the reactant complex of the gas-phase protolysis Cu(acac)2 + HCl → Cu(acac)Cl + Hacac (doublet; Hacac: acetylacetone (enol), acac: acetylacetonate) was studied in ωB97X-D3(BJ), where its Cu-O internuclear distance for the bond broken in going from reactants to products equals 1.92 angstrom, its Mayer bond order (MBO) of the Cu–O bond cleaved during the reaction equals 1.10, its H-Cl internuclear distance for the bond broken in going from reactants to products equals 1.30 angstrom, its Mayer bond order (MBO) of the H–Cl bond cleaved during the reaction equals 0.93, its r_Cu–Cl (bond formed during the reaction) equals 4.42 angstrom and its Cu-Cl MBO (bond formed on reaction) equals 0.00.